First-principles data

At the GGA-PBEsol level, monoclinic Ba2MgCdZn2Se6 [#12] shows a ΘD (elastic) of 186.1 K.
At the DFT-LDA level, tetragonal LaYO2H2 [#115] (superlattice with 1/1 periodicity) shows a mean atomic volume of 13 Å^3/atom.